First-principles data

Q: What does r²SCANh give for W2Sn3O9 in C2?
A: The computed Eg is 2.91 eV.

Task: estimate the r²SCAN+rVV10 result for Rh3AgSe8 in R-3.
Answer: computed Eg 0.00 eV

Measurements on BAs (zincblende, F-43m) find a band gap of 1.82 eV.
Q: What does QSGW give for wurtzite BAs in P6_3mc?
A: The computed Eg is 2.15 eV.

Q: What does DFT-HSE06 give for Cu2PmBS4 in Ama2 (remark: 4f levels left out)?
A: The computed Eg is 1.69 eV.